AMSET without the carriers' screening of phonons (r2SCAN's bands fitted to HSE06's, with spin-orbit coupling) run on Rb2LiSb (space group P63/mmc), temperature: 600, bands: hse06, carriers: holes, doping: 19 finished: AMSET-calculated hole mobility μh at 600 K = 6 cm²/Vs, hole mobility μh at 600 K along the second-highest-mobility axis (AMSET) = 7 cm²/Vs, Fröhlich scattering fraction for holes in the impurity-free crystal at 600 K = 98 %, hole POP scattering rate at 600 K (undoped crystal) = 295.9 per ps, hole mobility at p = 10¹⁹ cm⁻³ and 600 K (AMSET) = 5 cm²/Vs, AMSET-predicted p-type electrical conductivity at a carrier density of 10¹⁹ cm⁻³ and T = 600 K = 8 S/cm
AMSET without the carriers' screening of phonons (r2SCAN's bands fitted to HSE06's, with spin-orbit coupling) run on Lu3YC3 (space group R3c), temperature: 600, bands: hse06, carriers: holes, doping: 19 finished: AMSET-calculated hole mobility μh at 600 K = 49 cm²/Vs, hole mobility μh at 600 K along the second-highest-mobility axis (AMSET) = 51 cm²/Vs, Fröhlich scattering fraction for holes in the impurity-free crystal at 600 K = 96 %, hole POP scattering rate at 600 K (undoped crystal) = 99.8 per ps, hole mobility at p = 10¹⁹ cm⁻³ and 600 K (AMSET) = 45 cm²/Vs, AMSET-predicted p-type electrical conductivity at a carrier density of 10¹⁹ cm⁻³ and T = 600 K = 72 S/cm
AMSET without the carriers' screening of phonons (r2SCAN's bands fitted to HSE06's, with spin-orbit coupling) run on AuS (space group P21/c), temperature: 600, bands: hse06, carriers: holes, doping: 19 finished: AMSET-calculated hole mobility μh at 600 K = 38 cm²/Vs, hole mobility μh at 600 K along the second-highest-mobility axis (AMSET) = 39 cm²/Vs, Fröhlich scattering fraction for holes in the impurity-free crystal at 600 K = 61 %, hole POP scattering rate at 600 K (undoped crystal) = 20.0 per ps, hole mobility at p = 10¹⁹ cm⁻³ and 600 K (AMSET) = 26 cm²/Vs, AMSET-predicted p-type electrical conductivity at a carrier density of 10¹⁹ cm⁻³ and T = 600 K = 41 S/cm
AMSET without the carriers' screening of phonons (r2SCAN's bands fitted to HSE06's, with spin-orbit coupling) run on IrZnIn2 (space group P42/mnm), temperature: 600, bands: hse06, carriers: holes, doping: 19 finished: AMSET-calculated hole mobility μh at 600 K = 67 cm²/Vs, hole mobility μh at 600 K along the second-highest-mobility axis (AMSET) = 78 cm²/Vs, Fröhlich scattering fraction for holes in the impurity-free crystal at 600 K = 95 %, hole POP scattering rate at 600 K (undoped crystal) = 44.4 per ps, hole mobility at p = 10¹⁹ cm⁻³ and 600 K (AMSET) = 60 cm²/Vs, AMSET-predicted p-type electrical conductivity at a carrier density of 10¹⁹ cm⁻³ and T = 600 K = 103 S/cm
AMSET without the carriers' screening of phonons (r2SCAN's bands fitted to HSE06's, with spin-orbit coupling) run on spinel CdIn2Se4, temperature: 600, bands: hse06, carriers: holes, doping: 19 finished: AMSET-calculated hole mobility μh at 600 K = 4 cm²/Vs, hole mobility μh at 600 K along the second-highest-mobility axis (AMSET) = 4 cm²/Vs, Fröhlich scattering fraction for holes in the impurity-free crystal at 600 K = 93 %, hole POP scattering rate at 600 K (undoped crystal) = 261.6 per ps, hole mobility at p = 10¹⁹ cm⁻³ and 600 K (AMSET) = 3 cm²/Vs, AMSET-predicted p-type electrical conductivity at a carrier density of 10¹⁹ cm⁻³ and T = 600 K = 5 S/cm
AMSET without the carriers' screening of phonons (r2SCAN's bands fitted to HSE06's, with spin-orbit coupling) run on Ag2ZnSnTe4 (space group I-4), temperature: 600, bands: hse06, carriers: holes, doping: 19 finished: AMSET-calculated hole mobility μh at 600 K = 65 cm²/Vs, hole mobility μh at 600 K along the second-highest-mobility axis (AMSET) = 62 cm²/Vs, Fröhlich scattering fraction for holes in the impurity-free crystal at 600 K = 87 %, hole POP scattering rate at 600 K (undoped crystal) = 48.4 per ps, hole mobility at p = 10¹⁹ cm⁻³ and 600 K (AMSET) = 50 cm²/Vs, AMSET-predicted p-type electrical conductivity at a carrier density of 10¹⁹ cm⁻³ and T = 600 K = 80 S/cm
AMSET without the carriers' screening of phonons (r2SCAN's bands fitted to HSE06's, with spin-orbit coupling) run on Nb3Sb2Te5 (space group I-43m), temperature: 600, bands: hse06, carriers: holes, doping: 19 finished: AMSET-calculated hole mobility μh at 600 K = 54 cm²/Vs, hole mobility μh at 600 K along the second-highest-mobility axis (AMSET) = 54 cm²/Vs, Fröhlich scattering fraction for holes in the impurity-free crystal at 600 K = 87 %, hole POP scattering rate at 600 K (undoped crystal) = 19.0 per ps, hole mobility at p = 10¹⁹ cm⁻³ and 600 K (AMSET) = 42 cm²/Vs, AMSET-predicted p-type electrical conductivity at a carrier density of 10¹⁹ cm⁻³ and T = 600 K = 67 S/cm
AMSET without the carriers' screening of phonons (r2SCAN's bands fitted to HSE06's, with spin-orbit coupling) run on AgCu2PSe4 (space group Pmn21), temperature: 600, bands: hse06, carriers: holes, doping: 19 finished: AMSET-calculated hole mobility μh at 600 K = 33 cm²/Vs, hole mobility μh at 600 K along the second-highest-mobility axis (AMSET) = 35 cm²/Vs, Fröhlich scattering fraction for holes in the impurity-free crystal at 600 K = 88 %, hole POP scattering rate at 600 K (undoped crystal) = 57.4 per ps, hole mobility at p = 10¹⁹ cm⁻³ and 600 K (AMSET) = 25 cm²/Vs, AMSET-predicted p-type electrical conductivity at a carrier density of 10¹⁹ cm⁻³ and T = 600 K = 40 S/cm